First-principles data

[optB88-vdW] VMoN2 [P-6m2], Sb dopant on a Mo site (Sb_Mo), site fraction 1/8 (remark: doubtful: it includes the strain energy of another functional's geometry): substitution energy E_sub = 5.63 eV
[DFT (PBE)] ScFe2 [Fd-3m], Zr dopant on a Sc site (Zr_Sc), site fraction 1/8: substitution energy E_sub = -0.15 eV
[PET-OMat-S (machine-learned potential)] alpha-ThSi2-type LaSi2 [I41/amd], Lu substituting for La, 1 in 10: substitution energy E_sub = 0.85 eV
[DFT (PBE)] HfTaNb2N4 [P3m1], S dopant on a N site (S_N) (next to 3 Hf and 3 Nb), site fraction 1/16 (remark: doubtful: it includes the strain energy of another functional's geometry): substitution energy E_sub = 3.30 eV
[DFT (PBE)] TaW3Si8 [Fmmm], Al dopant on a Si site (Al_Si) (next to 5 Si and 5 W), site fraction 1/16: substitution energy E_sub = 0.22 eV
[PET-MAD-S 1.6 (machine-learned potential)] Ag5Pb2O6 [P-31m], In dopant on an Ag site (In_Ag) (3-fold site), site fraction 1/10: substitution energy E_sub = -1.46 eV
[MACE-MPA-0 (machine-learned potential)] CrCo2Si Heusler alloy, Mn dopant on a Cr site (Mn_Cr), site fraction 1/8: substitution energy E_sub = -0.56 eV
[PET-MAD-S 1.6 (machine-learned potential)] Si4CGe3 [Amm2], P dopant on a Ge site (P_Ge) (site 2 of 2), site fraction 1/12: substitution energy E_sub = -0.60 eV
[AM05] SrPbNb2O6 [Fm-3m], Tl dopant on a Pb site (Tl_Pb), site fraction 1/4 (remark: doubtful: it includes the strain energy of another functional's geometry): substitution energy E_sub = -1.08 eV
[PW91] C14 HfOs2, Zr dopant on a Hf site (Zr_Hf), site fraction 1/12 (remark: doubtful: it includes the strain energy of another functional's geometry): substitution energy E_sub = 0.00 eV
[PET-OMat-S (machine-learned potential)] Na3BiO4 [P2/c], Sn substituting for Bi, 1 in 4: substitution energy E_sub = -0.87 eV
[DFT (r2SCAN)] Hg2Zn3S5 [Cm], N substituting for S (site 2 of 5), 1 in 15: substitution energy E_sub = 3.47 eV
[MACE-MPA-0 (machine-learned potential)] Hf2SnSiO8 [I-4m2], Y substituting for Hf (4-fold site), 1 in 4: substitution energy E_sub = 2.14 eV
[DFT (r2SCAN)] Co7AuIn4 [P2/m], Al dopant on an In site (Al_In) (next to 1 Au, 10 Co and 3 In), site fraction 1/8: substitution energy E_sub = -1.44 eV
[DFT (PBEsol)] YSc3InN5 [I4mm], Ge substituting for N (next to 2 Sc and 4 Y), 1 in 25: substitution energy E_sub = 7.00 eV
[WC] ordered Hf0.5Ti0.5S2 [Cmmm], vanadium dopant on a Hf site, site fraction 1/4 (remark: doubtful: it includes the strain energy of another functional's geometry): substitution energy E_sub = 2.26 eV